Computed values

HSE06 on r²SCAN+rVV10 geometries run on perovskite BaTiO3 with 2 Ca for Ba and 2 Hf for Ti in 8 formula units, one quasi-random cell, stress-free (remark: not checked against measurements) finished: formation energy relative to 0.75 perovskite BaTiO3 + 0.25 perovskite CaHfO3 = 85.3 meV per formula unit